Simulation summary

reaction Ru(acac)3* + H* → Ru(acac)2* + Hacac* on Ru(0001) precovered with 7.5 H per nm², 1.59 nm² cell, Hacac: acetylacetone (enol), acac: acetylacetonate
functional: harmonic transition-state theory on r2SCAN+rVV10//rev-vdW-DF2
remark: the same calculation in rev-vdW-DF2 missed its lab check on clean surfaces' barriers; the barrier may be too low, as DFT didn't follow the whole path; DFT didn't follow the whole path; may be too fast, as any rise to the separated fragments isn't counted
log10 of the site-normalized forward rate constant in s⁻¹ at unit coverages, 200 °C: -0.3
log10 of the site-normalized forward rate constant in s⁻¹ at unit coverages, 300 °C: 2.1
log10 of the site-normalized forward rate constant in s⁻¹ at unit coverages, 400 °C: 3.7

SiH adlayer on the Mo(110) surface, surface cell area 1.12 nm²
functional: rev-vdW-DF2
work function at a coverage of 14.3 per nm²: 3.85 eV
adsorbate Bader charge, averaged over the adlayer, at 14.3 adsorbates/nm²: -0.13 e

gaseous Mg(allyl)⁻, singlet, anion of: (allyl)magnesium
functional: ωB97X-D3(BJ)
Hirshfeld charge on Mg: -0.31 e
Hirshfeld partial charge on the allyl moiety: -0.69 e

a-HfO$_{2}$ (6.7 OH/nm²), reaction WF6 → WF5* + F*, 1.19 nm² supercell
functional: ωB97M-V//r2SCAN+rVV10
remark: not checked against measurements; one patch of a glass that a learned potential made; other bonds change too
E(adsorbed products) − E(separated reactants), with the surface annealed: -1.96 eV